First-principles data

Task: estimate the PBEsol, from the optical spectrum result for Ta2SiTe2 (space group R3m) (wavelength: 633, thickness: 10).
Answer: ħω_p (Drude) 2.26 eV

Q: What does r²SCAN, from the optical spectrum give for In6 Sr1 (space group P4/nbm, tetragonal)?
A: The ħω_p (Drude) is 3.77 eV.

Q: What does r²SCAN+rVV10, from the optical spectrum give for CsCdIn2 (space group Cmcm)?
A: The ħω_p (Drude) is 4.31 eV.

Task: estimate the r²SCAN, from the optical spectrum result for B1 Li1 Pt3 (space group P$\bar{6}$2m, hexagonal).
Answer: ħω_p (Drude) 5.24 eV

Q: What does r²SCAN, from the optical spectrum give for K1 Li5 Sn2 (space group R$\bar{3}$m, rhombohedral)?
A: The ħω_p (Drude) is 3.87 eV.

Task: estimate the r²SCAN, from the optical spectrum result for K1 Mo3 S3 (space group P6$_3$/m, hexagonal).
Answer: ħω_p (Drude) 1.83 eV

Q: What does r²SCAN, from the optical spectrum give for Pd8Pt11Zn5 (space group P4/mmm)?
A: The ħω_p (Drude) is 3.59 eV.

Task: estimate the r²SCAN, from the optical spectrum result for Pd6SnTe2 (space group I4mm).
Answer: ħω_p (Drude) 3.46 eV

Task: estimate the r²SCAN+rVV10, from the optical spectrum result for I2 N2 Nb1 Ta1 (space group Pmm2, orthorhombic).
Answer: ħω_p (Drude) 3.25 eV

Task: estimate the r²SCAN+rVV10, from the optical spectrum result for Na2InPb (space group P4/mmm).
Answer: ħω_p (Drude) 7.36 eV

Task: estimate the r²SCAN, from the optical spectrum result for Ag1 Nb2 S4 (space group P3m1, trigonal).
Answer: ħω_p (Drude) 2.38 eV

Q: What does r²SCAN, from the optical spectrum give for Ir1 Rh4 Sc1 (space group C2/m, monoclinic)?
A: The ħω_p (Drude) is 5.09 eV.